DFT results

Formula & Symmetry & Functional & Result \\
\hline
C2 In1 Nb4 & Cmcm, #63 & DFT-r2SCAN & density 8.12 g/cm³; energy above competing phases 149 meV/atom; cohesive energy 6.60 eV/atom; states at Fermi level 0.47 per eV per atom \\
Al1 Mo1 O3 & P2$_{1}$/m, #11 & DFT-r2SCAN & density 5.14 g/cm³; energy above competing phases 142 meV/atom; cohesive energy 6.01 eV/atom \\
Nd3 O7 Ta1 & Cmcm, #63 & DFT-r2SCAN & density 7.63 g/cm³; energy above competing phases 7 meV/atom \\
Cu1 Nb1 O3 & C2/m, #12 & DFT-r2SCAN & density 4.71 g/cm³; energy above competing phases 49 meV/atom; cohesive energy 5.90 eV/atom \\